Computed values

compound	symmetry	functional	result
rhombohedral MgTiSn(PO4)3	R3c	r²SCAN+U	electron effective mass in the ab plane 0.54 m_e; m_e*[001] 0.59 m_e
monoclinic ordered K0.5Na0.5NbO3	Pm	r²SCAN	principal component of the electric field gradient at the potassium site -0.131 ×10²¹ V/m²; K quadrupolar asymmetry parameter η_Q 0.05; magnitude of the K quadrupole coupling constant 0.191 MHz; frequency of the uppermost K NQR line 0.096 MHz; principal component of the electric field gradient at the sodium site 0.181 ×10²¹ V/m²; Na quadrupolar asymmetry parameter η_Q 0.00
orthorhombic BaNiF4 (barium nickel fluoride)	Cmc2_1	r²SCAN+U	electron density-of-states effective mass 12 m_e; N_c at 300 K 9.8e+20 per cm³; energy separation to the next conduction band of the same spin 0.00 eV; effective mass (holes) 10 m_e; valence-band density-of-states effective mass 11 m_e; hole effective density of states (Nv) at 300 K 9.7e+20 per cm³
InVF2	R-3m	r²SCAN+U+rVV10	F 2p electron count per atom (filled states) 5.6; occupied F 2p band centre relative to E_F -8.29 eV
1T-germanium diiodide	-	r²SCAN+rVV10 shifted to the HSE06 gap	computed offset of the absorption onset above the band gap 0.20 eV; direct absorption onset at α = 10 μm⁻¹ 3.02 eV; linear absorption coefficient (direct transitions, 589 nm) 0.00 per μm; theoretical maximum power conversion efficiency of a 0.5 μm thick solar cell from direct absorption 7.7 %
triclinic Bi4Nb2O11	P-1	r²SCAN	elastic stiffness constant C45 1.3 GPa; elastic stiffness constant C46 -4.0 GPa; elastic stiffness constant C56 -0.2 GPa
Sr3MgIr2O9	P-3m1	HSE06	max abs(m) in Ir atomic spheres 0.86 Bohr magnetons; max abs(m) in O atomic spheres 0.21 Bohr magnetons
tetragonal CuMn2O4 (copper manganite)	I4_1/amd	r²SCAN+U	average volume of copper atoms by Bader partitioning 11.6 Å3; average volume of manganese atoms by Bader partitioning 7.6 Å3; average volume of oxygen atoms by Bader partitioning 11.8 Å3
orthorhombic Rb3Co(NO3)Cl4	Pnma	r²SCAN+U	electron mass parallel to the b-axis 39 m_e
monoclinic Rb3BiPu2Se6	C2/m	HSE06	computed E_g^dir 2.67 eV
monoclinic Sr3Zn8Ga3	C2/m	r²SCAN	average volume of strontium atoms by Bader partitioning 18.4 Å3; average volume of zinc atoms by Bader partitioning 19.4 Å3; average volume of gallium atoms by Bader partitioning 23.0 Å3
orthorhombic ZrTaNb	Imma	r²SCAN	Zr 4d electron count per atom (filled states) 2.9; occupied Zr 4d band centre relative to E_F -1.06 eV; Ta 5d electron count per atom (filled states) 4.0; occupied Ta 5d band centre relative to E_F -1.41 eV; Nb 4d electron count per atom (filled states) 4.4; occupied Nb 4d band centre relative to E_F -1.46 eV
tetragonal Y4Mg3Rh	P4/mmm	r²SCAN	Fermi-level density of states 0.78 per eV per atom
monoclinic MgRh3O6	P2/m	r²SCAN	elastic stiffness constant C11 389 GPa; elastic stiffness constant C12 143 GPa; elastic stiffness constant C13 150 GPa; elastic stiffness constant C22 336 GPa; elastic stiffness constant C23 131 GPa; elastic stiffness constant C33 346 GPa
monoclinic Y6PN2S3	C2/m	r²SCAN	V/N 19.2 Å3/atom
monoclinic CaNiSiO4·H2O	Cc	r²SCAN+U	m_h* (7° from c*) 3.6 m_e; effective hole mass along a direction 7° from the a axis 7.7 m_e